{"formula": "Si₂N₂O (disilicon dinitride oxide)", "case": "Si primary knock-on atom (PKA), sinoite, axes c < b < a, struck atom with 3 N and 1 O bonds, 200-atom supercell at 0 K, kick tilted about 3° from [010], 31° from aiming at a bonded neighbour, straight-line impact parameter 0.9 Å relative to the N atom 1.5 Å ahead, single MD run after a 51.4 eV kick", "xc": "r2SCAN molecular dynamics", "kinetic energy of the struck atom (at 36.39 fs) [eV]": 11.20, "kinetic energy of the struck atom (at 55.87 fs) [eV]": 5.52, "kinetic energy of the struck atom (at 83.44 fs) [eV]": 1.02, "kinetic energy of the struck atom (at 124.99 fs) [eV]": 1.14, "kinetic energy of the struck atom (at 186.59 fs) [eV]": 0.31, "kinetic energy of the struck atom (at 275.96 fs) [eV]": 0.14}
{"formula": "HfO₂ (hafnium(IV) oxide)", "case": "O primary knock-on atom (PKA), monoclinic baddeleyite, a < b < c, β = 99°, PKA coordinated by 3 Hf, 192-atom supercell at 0 K, recoil direction about 3° from [001] and 69° from the direction to a bonded neighbor, impact parameter 1.0 Å to the O atom 2.6 Å ahead, single trajectory at a PKA energy of 24.8 eV", "xc": "r2SCAN molecular dynamics", "remark": "may be off, as a trajectory didn't conserve energy well", "kinetic energy of the struck atom (at 28 fs) [eV]": 8.53, "kinetic energy of the struck atom (at 42.11 fs) [eV]": 4.37, "kinetic energy of the struck atom (at 63.14 fs) [eV]": 0.63, "kinetic energy of the struck atom (at 95 fs) [eV]": 0.03, "kinetic energy of the struck atom (at 141.18 fs) [eV]": 0.95, "kinetic energy of the struck atom (at 210.24 fs) [eV]": 0.14}
{"formula": "WSe2", "case": "recoiling W atom, 2H polytype, bonded to 6 Se, 150-atom cell at 0 K, at r2SCAN+rVV10's lattice, kicked along [-1 0.52 0.48 0.11], 36° from pointing at a bonded neighbour, on a line that passes 0.9 Å from the W atom 3.2 Å ahead, one trajectory after a recoil of 51.4 eV", "xc": "r2SCAN molecular dynamics", "kinetic energy of the struck atom (at 93.1 fs) [eV]": 1.75, "kinetic energy of the struck atom (at 145.42 fs) [eV]": 1.76, "kinetic energy of the struck atom (at 210.86 fs) [eV]": 0.55, "kinetic energy of the struck atom (at 317.23 fs) [eV]": 0.71, "kinetic energy of the struck atom (at 469.17 fs) [eV]": 0.34, "kinetic energy of the struck atom (at 703.79 fs) [eV]": 0.42}
{"formula": "Si₃N₄ (trisilicon tetranitride)", "case": "N primary knock-on atom (PKA), β-Si₃N₄, 3-fold-axis site, 3-coordinated (Si), 182 atoms at 0 K, PKA along hexagonal [-0.96 1 -0.04 0.97], 15° from the nearest bonded-neighbour direction, 0.5 Å impact parameter on the Si atom 1.7 Å ahead, single MD trajectory, ER = 42.8 eV", "xc": "r2SCAN molecular dynamics", "kinetic energy of the struck atom (at 2.32 fs) [eV]": 32.25, "kinetic energy of the struck atom (at 3.77 fs) [eV]": 12.99, "kinetic energy of the struck atom (at 5.58 fs) [eV]": 8.67, "kinetic energy of the struck atom (at 7.89 fs) [eV]": 12.62, "kinetic energy of the struck atom (at 12.16 fs) [eV]": 10.47, "kinetic energy of the struck atom (at 17.73 fs) [eV]": 7.33}
{"formula": "WS₂ (tungsten(IV) sulfide)", "case": "S primary knock-on atom (PKA), 2H polytype, bonded to 3 W, 150-atom supercell at 0 K, r2SCAN+rVV10 lattice, recoil along [-1 0.24 0.76 0.03], 38° off a bond direction, passing 0.9 Å from the S atom 3.0 Å ahead, single trajectory at 20.6 eV recoil", "xc": "r2SCAN molecular dynamics", "kinetic energy of the struck atom (at 4.07 fs) [eV]": 19.00, "kinetic energy of the struck atom (at 5.13 fs) [eV]": 18.00, "kinetic energy of the struck atom (at 8.5 fs) [eV]": 13.71, "kinetic energy of the struck atom (at 12.44 fs) [eV]": 10.07, "kinetic energy of the struck atom (at 18.28 fs) [eV]": 10.03, "kinetic energy of the struck atom (at 27.07 fs) [eV]": 9.27}
{"formula": "cubic InP (indium monophosphide)", "sg": "F4̄3m", "case": "In primary knock-on atom (PKA), 15.7 eV PKA bonded to 4 P, 144-atom supercell, 0 K, recoil along [0.27 -0.77 1], 48° from the direction to a bonded neighbor, impact parameter 1.0 Å relative to the In atom 4.0 Å ahead, single trajectory", "xc": "r2SCAN molecular dynamics", "kinetic energy of the struck atom (at 7.4 fs) [eV]": 15.18, "kinetic energy of the struck atom (at 11.87 fs) [eV]": 14.46, "kinetic energy of the struck atom (at 16.47 fs) [eV]": 13.59, "kinetic energy of the struck atom (at 23.66 fs) [eV]": 12.28, "kinetic energy of the struck atom (at 33.8 fs) [eV]": 10.76, "kinetic energy of the struck atom (at 50.74 fs) [eV]": 7.33}
{"formula": "cubic BN (boron nitride)", "sg": "F4̄3m", "case": "N primary knock-on atom (PKA), primary knock-on atom with 4 bonds to B, given 29.7 eV of kinetic energy roughly 3° from [100], 52° from head-on with a bonded neighbor, aimed 0.2 Å wide of the N atom 3.6 Å ahead, one 184-atom simulation at 0 K", "xc": "r2SCAN molecular dynamics", "kinetic energy of the struck atom (at 2.78 fs) [eV]": 24.65, "kinetic energy of the struck atom (at 3.92 fs) [eV]": 21.11, "kinetic energy of the struck atom (at 5.13 fs) [eV]": 17.51, "kinetic energy of the struck atom (at 7.83 fs) [eV]": 11.38, "kinetic energy of the struck atom (at 12.1 fs) [eV]": 6.04, "kinetic energy of the struck atom (at 17.83 fs) [eV]": 2.33}
{"formula": "AlF₃ (aluminium trifluoride)", "case": "F primary knock-on atom (PKA), α-AlF₃, 2 Al neighbours, 176-atom supercell at 0 K, PKA direction [0.86 0.14 -1 0.32], 29° from the closest bond direction, impact parameter 0.9 Å with the Al atom 1.6 Å ahead, single trajectory at E_PKA = 29.7 eV", "xc": "r2SCAN molecular dynamics", "kinetic energy of the struck atom (at 29.95 fs) [eV]": 5.60, "kinetic energy of the struck atom (at 46.52 fs) [eV]": 0.87, "kinetic energy of the struck atom (at 69.41 fs) [eV]": 0.07, "kinetic energy of the struck atom (at 101.11 fs) [eV]": 0.37, "kinetic energy of the struck atom (at 151.93 fs) [eV]": 0.06, "kinetic energy of the struck atom (at 226.25 fs) [eV]": 0.06}